Q: What does optB88-vdW//rev-vdW-DF2 give for cyclo[C(CHCH)CHCHCHCH] adsorbed on Ni/Si-terminated NiSi(010) (axes b < a < c) (remark: the same calculation in rev-vdW-DF2 missed its lab check)?
A: The formation energy relative to CH₄(g) and H₂(g) is 6.69 eV.

Q: What does r²SCAN with a full core hole give for an O atom (neighbours Zn at 1.84 Å (which has 3 O), Ga at 1.85 Å (4 O), Zn at 1.89 Å (3 O); 2.8 Å from the defect) at an O vacancy (charge +2; the missing O was bonded to 1 In and 3 Zn; nearest metals In at 2.2 Å, Zn at 2.3 Å, Zn at 2.4 Å, Zn at 2.5 Å and Ga at 3.6 Å) in amorphous InGaZnO4 of low density (5.24 g/cm³) (1 eV broadening, energy scale calibrated to ZnO's measured peak) (remark: not checked against measurements; a learned potential made the glass; includes a lasting rearrangement of the glass)?
A: The O K-edge XAS peak cross-section (1st of 3 peaks) is 1.09 Mb, the cross section at the 2nd of 3 maxima in the O K-edge NEXAFS is 0.62 Mb and the oxygen K-edge X-ray absorption cross section at peak 3 of 3 is 0.53 Mb.